Calculated properties

Task: estimate the r²SCAN (on a learned potential's structures, which DFT didn't relax again where its forces were small, with any size correction from that potential's own relaxations) result for NaInSnO$_{4}$ in P4$_{1}$22 (ion: Na, by: vacancy, directions: 1).
Answer: activation energy for sodium migration by the vacancy mechanism along the most favourable path 0.29 eV